Within r2SCAN, As substituting for N (As_{N}) in beta-trisilicon tetranitride (P63/m, hexagonal) (+2 charge state, on the 3-fold coordinated N site (N–Si = 1.73 Å)) is found to have a Bader charge of N (mean over 3 atoms 3.2 Å from the defect's centre) of -2.30 e.